DFT results

cyclo[CH(SiCl3)CHCHCHCH]/C54-TiSi2(111), Si-terminated / r2SCAN+rVV10//rev-vdW-DF2 (remark: the same calculation in rev-vdW-DF2 missed its lab check on binding energies) / harmonic free energy of adsorption at 10 Pa (200 °C): 0.69 eV / harmonic free energy of adsorption at 10 Pa (300 °C): 0.99 eV / harmonic free energy of adsorption at 10 Pa (400 °C): 1.29 eV